Computed values

compound	space group	method	decomposition energy ΔEd (compound minus competing phases) [meV atom⁻¹]	DOS at the Fermi level [per eV per atom]
BaMo2N4	P6322, #182	r²SCAN	63	0.28